{"compound": "bare Cu2O(111)", "system": "surface Cu atom (bonded to O; 2.8 Å below the adsorbate-free surface's top heavy atom) beside the adsorbed product of the step HfCl4 → HfCl3* + Cl*, coverage 0.81 per nm²", "method": "PBEsol ΔSCF on r2SCAN+rVV10 geometries", "remark": "its lab check passed, but had no case like this; another termination may be more stable; the surface is metastable, as it has a lower form; the product may have lower forms; less sure, as electrons probably drifted into a level that the hole pulls down; less sure for a transition metal in a compound", "ΔEB(Cu 2p3/2) relative to the substrate line [eV]": -0.03}